{"formula": "RbIn3Cr2O14H6", "sg": "No. 166", "xc": "r2SCAN meta-GGA", "rms vibrational amplitude of rubidium in the c direction at 298 K [angstrom]": 0.098, "298 K rms displacement ⟨u_⊥c²⟩^(1/2) of rubidium atoms [angstrom]": 0.143, "rms vibrational amplitude of indium in the c direction at 298 K [angstrom]": 0.105, "298 K rms displacement ⟨u_⊥c²⟩^(1/2) of indium atoms [angstrom]": 0.085, "rms vibrational amplitude of chromium in the c direction at 298 K [angstrom]": 0.084, "298 K rms displacement ⟨u_⊥c²⟩^(1/2) of chromium atoms [angstrom]": 0.102}